compound  space group  functional  remark  alloy formation enthalpy from the P-3m1 parent compounds Ba3SrNb2O9 and Ca3SrNb2O9 [meV atom⁻¹]
Ba2CaSrNb2O9  P-3m1  HSE06  doubtful: the cell and its end members may not have kept one structure  21.05